Computed values

Calculations on the (100) surface of CeOsSi3 in I4mm (8.3 Å film) with r2SCAN yield a surface energy of 1.6 J/m2. With PBEsol, we obtain for the (110) surface of TaMn2Ge in Fm-3m (10.4 Å film) a surface energy of 2.3 J/m2. Calculations on the (100) face of CuNi2Ti in Pmmn (6.3 Å film) with optPBE-vdW (remark: doubtful: it includes the strain energy of another functional's geometry) yield a surface energy of 1.9 J/m2. Calculations on the (100) surface of InAl2P2As in I-4m2 (4.0 Å film) with r2SCAN+D4 yield a surface energy of 0.8 J/m2. Calculations on the (101) face of SnIr2Sc3 in P4/mmm (9.0 Å film) with LDA (remark: doubtful: it includes the strain energy of another functional's geometry) yield a surface energy of 1.9 J/m2. With vdW-DF2, we obtain for the (10-10) face of MgBa2F6 in P-3m1 (9.9 Å film) (remark: doubtful: it includes the strain energy of another functional's geometry) a surface energy of 0.8 J/m2. Calculations on the (001) surface of A15 Fe in Pm-3n (9.4 Å film) with r2SCAN yield a surface energy of 2.4 J/m2. Experiment gives Fe (Im-3m) a mean surface energy of 1.95 J/m². With r2SCAN, we obtain for the (11-20) face of Cu6Pt in R-3 (10.2 Å film) a surface energy of 1.8 J/m2. Calculations on the (100) face of barium thioaluminate in I422 (7.7 Å film) with r2SCAN+D4 yield a surface energy of 0.3 J/m2. With vdW-DF-cx, we obtain for the (101) face of Cu4Ni in I4/mmm (7.4 Å film) (remark: doubtful: it includes the strain energy of another functional's geometry) a surface energy of 2.6 J/m2. With HSE06, we obtain for the (001) face of MgCa2O3 in Immm (9.8 Å film) a surface energy of 1.5 J/m2. With PBEsol, we obtain for the (001) face of Pt2Rh in I4_1/amd (5.8 Å film) a surface energy of 2.6 J/m2. With SevenNet-l3i5 (machine-learned potential), we obtain for the (101) face of W3Nb2Ta in P4/mmm (12.2 Å film) a surface energy of 3.6 J/m2. With SCAN+rVV10, we obtain for the (110) face of Ir4Ru in I4/m (4.3 Å film) (remark: doubtful: it includes the strain energy of another functional's geometry) a surface energy of 4.0 J/m2. Calculations on the (11-20) face of LaSrAsS in R3m (4.3 Å film) with SCAN+rVV10 (remark: doubtful: it includes the strain energy of another functional's geometry) yield a surface energy of 0.9 J/m2. Calculations on the (110) surface of MgNbCo2 in Fm-3m (6.3 Å film) with SevenNet-0 (machine-learned potential) yield a surface energy of 1.6 J/m2. With HSE06, we obtain for the (10-10) face of RhTiP in P-62m (10.8 Å film) (remark: doubtful: it includes the strain energy of another functional's geometry) a surface energy of 2.5 J/m2. Calculations on the (110) surface of K3Sb2 in C2/c (6.4 Å film) with vdW-DF3-opt2 (remark: doubtful: it includes the strain energy of another functional's geometry) yield a surface energy of 0.2 J/m2. With r2SCAN+rVV10, we obtain for the (10-11) surface of HfCo2P2 in P-3m1 (13.9 Å film) a surface energy of 1.9 J/m2. With HSEsol, we obtain for the (0001) face of Ga6Cu8Ni in R-3 (9.9 Å film) (remark: doubtful: it includes the strain energy of another functional's geometry) a surface energy of 1.2 J/m2. With MS0, we obtain for the (010) face of HgTi2Br4 in C2/m (8.6 Å film) (remark: doubtful: it includes the strain energy of another functional's geometry) a surface energy of 0.2 J/m2. Calculations on the (11-20) face of GaCuZr in P-6m2 (4.1 Å film) with HISS (remark: doubtful: it includes the strain energy of another functional's geometry) yield a surface energy of 1.9 J/m2. With PBEsol, we obtain for the (11-20) face of CdMgSTe in R3m (6.5 Å film) a surface energy of 0.4 J/m2. Calculations on the (100) face of MgBaS2 in Pmmn (12.5 Å film) with r2SCAN yield a surface energy of 0.6 J/m2.